WOCl₄ + CH₃CH₂OH → WO(CH₃CH₂O)Cl₃ + HCl (gas-phase protonolysis) was studied in r2SCAN-D4//ωB97X-D3(BJ) (remark: the same calculation in ωB97M-V missed its lab check on transition metals' reaction enthalpies), where its ΔrH(298 K) equals -37.0 kJ/mol.

Within DD-PBE0 on HSE06 geometries, Ta on Hf's site in HfO2 (space group Pca21) (charge 0, spin 1/2, about C1 symmetry, nucleus: Hf with 7 O at 2.04 to 2.23 Å, 3.5 Å from the atom with the most spin) (remark: the electron may be partly the host's own) is found to have a N↑ − N↓ in the atom's Voronoi cell of 0.003 electrons.

Within harmonic transition-state theory on RPBE//rev-vdW-DF2, the reaction Si₃H₈* → SiH₃SiH₂SiH₂* + H* on Si-terminated IrSi(011) (axes b < a < c) precovered with 8.9 Cl per nm² (1.57 nm² cell) (remark: the saddle has no imaginary mode on a rigid slab; DFT didn't follow the whole path; the reactant is unbound in this method, so this means little) is found to have a log10(k1/s⁻¹), forward step, T = 200 °C of -1.8, a log10(k1/s⁻¹), forward step, T = 300 °C of 0.3 and a log10(k1/s⁻¹), forward step, T = 400 °C of 1.8.

The reaction Si-O + HCl → Si-Cl + H-O of one molecule with one Si-O bond in amorphous SiOₓ with x = 1.75 (modelled as Si40O70) (at one 1.62 Å bond picked as typical, with the attacked Si bonded to 4 O, and the leaving O to 2 Si at an angle of 127° to the bond) was studied in r2SCAN on r2SCAN+rVV10 geometries (remark: barely checked against measurements; the glass is a bond-switching model; probably about 0.2 eV too low, to judge by coupled cluster on molecules), where its relative TS energy ΔETS (w.r.t. the gas-phase reactant and guest-free glass) equals 1.89 eV and its activation energy relative to the molecule's lowest-energy state next to the bond equals 1.86 eV.

an unsupported (001) nanosheet comprising 6 cationic layers of m-Hf₀.₅Zr₀.₅O₂ (P21/c) (Hf and Zr in alternate planes, 2×1 cell, bare, doped with 1 Ca for Hf and 1 O vacancy per 53 Å² cell, dopants in the second cation layer at the face with the lower vacuum level before doping) was studied in r2SCAN on r2SCAN+rVV10 geometries (remark: not checked against measurements), where its solution energy per Ca, taking up rock-salt CaO and giving off monoclinic HfO₂ equals 0.635 eV per Ca and its vacuum-level shift on doping at the face where the level was initially higher minus that at the face where it was initially lower equals -0.54 eV.

Within r2SCAN, Mn on Ga's site at the Ga core of the Frank partial of vacancy type in GaAs (space group F4̄3m) (Burgers vector 1/3⟨111⟩, line along ⟨110⟩, fault plane (111), lowest core structure found, one defect per 16.0 Å of line) (remark: this method missed its lab check in Si; includes the potential of a charged line, which depends on the cell) is found to have a binding energy to the dislocation in charge state -1 (positive = attractive) of 0.54 eV and a binding energy to the dislocation in charge state +1 (positive = attractive) of 0.67 eV.

Rhenium incorporated on the lead sublattice (RePb) in orthorhombic perovskite PbZrO₃ (space group Pbam) (on the 4h site with 8 O neighbours at a mean 2.73 Å) was studied in HSE06 (remark: spin-orbit coupling matters here, and is left out; less sure for a partly filled d or f shell; an unsure finite-size correction; the host's gap is unsure), where its (+5/+4) transition level above the valence band equals 1.30 eV and its (+5/+4) transition level below the conduction band equals 2.63 eV.

Within HSE06 on r2SCAN geometries, Mg-doped InSb (F-43m, 9.0×10²⁰ cm⁻³, 6.25% of In sites substituted) (periodic array of neutral dopants, at the undoped r2SCAN+rVV10 lattice, no spin-orbit coupling) (remark: this method missed its lab check) is found to have a blue shift of the absorption edge of 0.713 eV, a hole Drude effective mass of 0.408 m0 and an unscreened plasma frequency of 1.75 eV.